Computed values

We ran mBJ on TiSHI [R3m] and found that its harmonic mean of the directional hole effective masses is 1.059 mₑ and its median ħω of optical transitions is 3.698 eV.
When CuAg [Pmma] is calculated with DFT-LDA, the volume per atom is 13.5 Å3/atom.
We ran GGA-PBEsol on Mo3Co3Ru [R3m] (at 8 GPa) and found that its length of lattice vector a is 2.615 angstrom, its lattice parameter c is 44.79 angstrom, its theoretical density is 10.63 g cm⁻³, its average nearest-neighbor distance is 2.556 angstrom and its ⟨d⟩ from the Ru site to its 12 NNs is 2.571 angstrom.
When HfZr2Ru4Ge2Si2 [Immm] (on the lattice of HfZr2Ni4Ge2Si2) is calculated with HSEsol, the density of states N(E) averaged over approximately EF ± 0.4 eV is 0.371 states/eV per atom.